formula; system; theory; remark; ΔZPVE (solid → vapor) [kJ mol⁻¹]
solid Fe(C6H8P)(C5H5) (C6H8P has SMILES PCc1cc[cH-]c1); molecular solid, P21/c, 4 f.u. per primitive cell; rev-vdW-DF2; this method missed its lab check on differences between like compounds; -2.6
solid Ir(cod)(C5H5); hypothetical molecular crystal isostructural with its cobalt counterpart, space group P21/c, 4 formula units per primitive cell; rev-vdW-DF2; this method missed its lab check on differences between like compounds; -2.5
sublimation Au2(C10H17N2)2(s) → Au2(C10H17N2)2(g) (C10H17N2 has SMILES CC1(C)CC2CC(C)(C)[N-]C2=N1); Pbca molecular crystal, 4 f.u. per primitive cell; rev-vdW-DF2; this method missed its lab check on differences between like compounds; -0.2
solid Fe(C5H4F)2 (C5H4F has SMILES Fc1cc[cH-]c1); molecular solid, P21/c, 4 f.u. per primitive cell; rev-vdW-DF2; this method missed its lab check on differences between like compounds; -3.8